We ran scalar-relativistic MP2 on an isolated pair of neutral Na and Mg atoms (lowest electronic state found, head-on collision, by centre-of-mass energy) (remark: not checked against measurements) and found that its distance of closest approach (at 1 eV) is 2.325 Å, its distance of closest approach (at 3 eV) is 1.882 Å, its distance of closest approach (at 10 eV) is 1.358 Å, its distance of closest approach (at 30 eV) is 1.044 Å, its distance of closest approach (at 100 eV) is 0.789 Å and its distance of closest approach (at 300 eV) is 0.542 Å.